Computed values

bare θ-TaN(0001), ending in Ta, Cl atom (bonded to 3 Ta of the surface) of reacted SiMe3Cl (split into C2H6Si (on Ta), CH3 (on Ta) and Cl (on Ta)), at a coverage of 1.12/nm² by r2SCAN on r2SCAN+rVV10 geometries (remark: the surface is metastable, as it has a lower form; other products may be lower) -> Bader charge of Cl (ground state) -0.73 e, Bader charge of Cl (with the core hole, counting its charge) -0.19 e, adsorbate's gain of Bader electrons with the core hole (which overstates the charge transfer) 0.58